Computed values

crystal & space group & system & functional & remark & result \\
\hline
amorphous mixed oxide of indium, gallium and zinc in the atomic proportions 4:1:1 & - & O atom (bonded to 3 In at 2.04 to 2.23 Å), quenched sample no. 6, free of defects & LAK on r²SCAN geometries & such values missed their lab check; a learned potential made the glass & C_Q (e²qQ/h) of ¹⁷O 4.88 MHz \\
gas-phase dissociative electron attachment e⁻ + V(NtBu)H3 → VH3 + NtBu⁻ & - & - & B2GP-PLYP-D3(BJ)//ωB97X-D3(BJ) & not checked against measurements; the double hybrid and the other functionals disagree & 0 K thermochemical threshold energy 4.97 eV \\
substitutional rhodium impurity on a host site 0.7 Å below the stepped (211) face of iridium & - & - & BEEF-vdW on rescaled rev-vdW-DF2 geometries & the same calculation in rev-vdW-DF2 missed its lab check on pure metals & energy to replace one iridium atom with rhodium using the elemental solids as reservoirs -0.10 eV; segregation energy relative to the equivalent site 4.6 Å below the surface (negative if this site is favored) -0.05 eV \\
SiMe3(NMe2) adsorbed on α-quartz SiO2(0001) with 9.7 F per nm² & - & coverage 0.70 per nm², intact & HSE06-D3//r²SCAN+rVV10 & not checked against measurements & adsorption energy E$_{ads}$ (negative = exothermic) -0.34 eV \\
gallium phosphide (GaP) & - & tin-for-phosphorus substitution, M$_{tot}$ = 1 μ_B at q = 0, M$_{tot}$ = 0 μ_B at q = -1 & HSE06 & such values missed their lab check & emission linewidth at 0 K for electron capture by the 0 charge state 0.20 eV; spectral width of the emission at T = 0 K (h⁺ capture, initial q = -1) 0.15 eV \\
(2×1)-reconstructed Si(100) surface with one NH$_{2}$/H pair on every dimer and all NH$_{2}$ on the same side of the row & - & etch step (*Si)2(*SiH)Si(NH2) + HBr(g) → (*Si)2SiBr(NH2) + *SiH2 (HBr breaking the Si-Si dimer bond), 1.18 nm² slab model & RPBE//r²SCAN+rVV10 & not checked against measurements & product energy minus the sum of the isolated reactant energies -0.21 eV \\
ZrO$_{2}$, tetragonal, S.G. P42/nmc, cation sites 6.25% La and 6.25% Nb & - & on a (001) polar-phase template at -2% epitaxial strain, in its own energetically favored orientation, one Zr$_{28}$La$_{2}$Nb$_{2}$O$_{64}$ quasirandom configuration & r²SCAN+rVV10 & this method missed its lab check & ΔE relative to the polar Pca2_1 film -13.3 meV per formula unit \\
amorphous In-Ga mixed oxide with a molar In-to-Ga ratio of 1:2 & - & O atom (bonded to 1 In and 2 Ga at 1.86 to 2.06 Å), quenched sample no. 6, free of defects & LAK on r²SCAN geometries & such values missed their lab check; a learned potential made the glass & C_Q (e²qQ/h) of ¹⁷O 4.83 MHz \\
hexagonal lanthanum oxide & P-3m1, trigonal & cobalt-for-lanthanum substitution & r²SCAN with HSE06 band edges & less sure for a partly filled d or f shell; r2SCAN misplaces the host's 4f levels; the host's gap may be too narrow; this method missed its lab check & (+3/+1) level relative to the valence band maximum 0.81 eV; (+3/+1) level's depth below the conduction band minimum 4.48 eV; (+1/0) level relative to the valence band maximum 1.56 eV; (+1/0) level's depth below the conduction band minimum 3.72 eV; (0/-1) level relative to the valence band maximum 2.43 eV; (0/-1) level's depth below the conduction band minimum 2.86 eV \\
C on Si's site near the interface of SiO2 on the polar faces of 4H-SiC & - & 2.1 Å into the amorphous SiO2 from interface 1, the Si face, (0001), of 4H-SiC against SiO2, at a site bonded to 4 O, Fermi level at the VBM of 4H-SiC, against graphite and Si & r2SCAN & one site in one model; includes a wider rearrangement of the stack; not checked against measurements & formation energy of the 0 charge state 6.72 eV \\
amorphous In-Ga-Zn oxide (In:Ga:Zn = 5:1:6) & - & O atom (neighbours Ga at 1.82 Å (which has 5 O), Zn at 1.94 Å (4 O), In at 2.10 Å (6 O)), defect-free, quenched sample 6 & r²SCAN ΔSCF & not checked against measurements; a learned potential made the glass & O 1s XPS binding energy shift vs. the mean over O atoms in the defect-free film 0.00 eV \\
yttrium-doped HfO$_{2}$ in the polar Pca2_1 phase, Y on 6.25% of cation sites with compensating V_O on 1.56% of O sites & - & on a (111) polar-phase template at +1% epitaxial strain, in its own energetically favored orientation, one Hf$_{30}$Y$_{2}$O$_{63}$ quasirandom configuration & HSE06 on r²SCAN+rVV10 geometries & not checked against measurements & ΔE relative to the polar Pca2_1 film 0.0 meV per formula unit \\